Simulation summary

Within r2SCAN+U, NiAlBO₄ (Pnma) is found to have a shear modulus μ of 123 GPa and an elastic modulus of 308 GPa.

Within r2SCAN, the Hf₃ZrO₈(001) surface (I4̄2m) is found to have a surface energy γ of 1.40 J/m².

TaCr2C2As (P63/mmc) was studied in r2SCAN, where its magnetic moment per atom equals 0.69 μB/atom.

Within r2SCAN+rVV10, the LiBiF₆(0001) surface (R3̄) is found to have a semilocal ionization energy of 11.08 eV and a χ (semilocal DFT) of 7.64 eV.

Within r2SCAN, SrTb₃Sc₂Mg₂Ge₄H₃ (P4/nmm) is found to have a shear modulus μ of 51 GPa and an elastic modulus of 122 GPa.

CaLaAlGeN4 (I-4) was studied in HSE06, where its calculated E_gap equals 4.13 eV.

Within r2SCAN, Nb₂InC (Cmcm) is found to have a density of 8.28 g/cm3, a cohesive energy (E_coh) of 6.13 eV atom⁻¹ and a total density of states (TDOS) at E_F of 0.531 per eV per atom. Measurements on Nb2InC (P63/mmc) find a density of 8.3 g/cm³.

Within r2SCAN, the (11-2) surface of Ni3Pt7 (C2/m) is found to have a vacuum work function of 5.26 eV.

Li₅Cd₂GaGe₂O₁₀ (P2₁) was studied in r2SCAN, where its volume equals 11.4 Å³/atom.

Zr₁₁C₁₀O₂ (P3̄m1) was studied in r2SCAN, where its density equals 6.48 g/cm3, its formation energy with respect to competing phases equals 40 meV atom⁻¹, its cohesive energy (E_coh) equals 7.60 eV atom⁻¹ and its total density of states (TDOS) at E_F equals 0.10 per eV per atom.

Ba₂PdHfO₆ (Fm3̄m) was studied in r2SCAN+rVV10, where its volume equals 13.5 Å³/atom.

Within r2SCAN, RbKO (F4̄3m) is found to have a ΔH_f of -1.11 eV atom⁻¹.

Li₄GaAl₃Te₄Se₄ (P1) was studied in HSE06+D3, where its calculated lowest direct bandgap equals 3.20 eV, its calculated band-gap energy (incl. SOC) equals 2.81 eV, its density equals 4.20 g/cm3 and its formation energy with respect to competing phases equals 24 meV atom⁻¹.

CsTi₉Al₂Bi₃ (P3̄m1) was studied in r2SCAN+rVV10 (remark: the magnetic order is undecided), where its largest local moment equals 0.47 μB, its net magnetization equals 0.00 T, its abs((N_↑ − N_↓)/(N_↑ + N_↓)) at E_F equals 0.00 % and its min(E_non-FM) − E_FM equals -2 meV per magnetic atom.

Y₇Cu₁₆O₂₉(BO₃) (P1) was studied in HSE06 (remark: the magnetic order is undecided), where its magnetic moment per atom equals 0.00 μB/atom.

Within r2SCAN+rVV10, Cd₂SnSe₄ (I4̄) is found to have a K_0 of 35 GPa.

1T-GeS₂ was studied in r2SCAN+rVV10, where its magnetic moment per atom equals 0.00 μB/atom.

Rb₂MgSiTe₂Se₂ (P2₁2₁2) was studied in HSE06, where its calculated lowest direct bandgap equals 2.72 eV and its calculated band-gap energy (incl. SOC) equals 2.53 eV.

Mg₂Zr₂N (P3̄m1) was studied in r2SCAN, where its density equals 4.27 g/cm3, its formation energy with respect to competing phases equals 26 meV atom⁻¹, its cohesive energy (E_coh) equals 4.72 eV atom⁻¹ and its total density of states (TDOS) at E_F equals 0.47 per eV per atom.

Within DD-RSH-CAM, spinel Mg₂SiO₄ is found to have a calculated excess of the smallest direct bandgap over the fundamental bandgap at the DD-RSH-CAM level of 0.03 eV.

Within r2SCAN+rVV10, Bi₈Ge₆O₂₃ (P1) is found to have a magnetic moment per atom of 0.00 μB/atom.

Within r2SCAN, Ir6GaSn2B3 (P-62m) is found to have a magnetic moment per atom of 0.00 μB/atom.

SbO2F (C2/c) was studied in r2SCAN+rVV10, where its K_0 equals 77 GPa.

La₃Mg₃HfTaO₁₂ (Ia3̄) was studied in r2SCAN, where its density equals 6.37 g/cm3, its formation energy with respect to competing phases equals 14 meV atom⁻¹ and its cohesive energy (E_coh) equals 6.73 eV atom⁻¹.